First-principles data

According to r2SCAN+rVV10//rev-vdW-DF2, the reaction Rh(EtCp)(cod)* + O* → Rh(cyclo[CCH2CH2CHCHCH2CH2CH])(EtCp)* + OH* on Rh(100) (cod: 1,5-cyclooctadiene) (remark: the same calculation in rev-vdW-DF2 missed its lab check; an adsorbed state has a lower form, perhaps behind a barrier) has a barrier height from the separately adsorbed reactants of 1.30 eV. At the optB88-vdW//rev-vdW-DF2 level, the surface reaction Ta(NH₂)I₃(ads) + H(ads) → Ta(NH₂)I₂(ads) + HI(ads) on N-terminated ε-TaN(101̄1) (remark: the same calculation in rev-vdW-DF2 missed its lab check; the path's real top is probably higher; only an estimate, as no saddle converged) shows a barrier height from the separately adsorbed reactants of 2.11 eV.